## Mg<sub>5</sub>Pd (No. 123), neutral magnesium vacancy (site 2 of 3), supercell size: 24 atoms
DFT (r2SCAN) results
mean outward displacement of first-shell atoms from the defect site: -0.063 Å
maximum atomic displacement in the host lattice: 0.193 Å